First-principles data

At the BEEF-vdW level, the (1 1 0) surface of RuRh₄Al₅ [P4/mmm] (8.4 Å slab) shows a vacuum work function of 4.96 eV. According to GGA-PBEsol, a thin film exposing the (110) face of BaPdGa (~10 Å thick, indexed on the ordered crystal's axes) has a vacuum work function of 2.38 eV.